## IrO3 in R-3c, neutral O vacancy
DFT-r2SCAN results
change of the net moment by a vacancy: 0.00 μB

## La2Pd2Ge in C2/c, (101) surface
DFT-r2SCAN results
work function: 3.06 eV